| Formula | Space group | Case | Method | Remark | Near-Fermi-level density of states (DOS, window half-width ≈ 0.2 eV) [states/eV per atom] |
|---|---|---|---|---|---|
| FeB-type titanium monosilicide | Pnma, orthorhombic | (001) facet, film thickness 7.5 Å | PBEsol | - | 1.080 |
| LaAu | Cmcm | (010) surface, 11.4 Å film | PBE | - | 1.030 |
| SnGaAg2 | P-6m2, hexagonal | (11-20) facet, film thickness 6.5 Å | PBE | doubtful | 0.348 |
| Al3Cu2Ag | C2, monoclinic | - | PBEsol | - | 0.307 |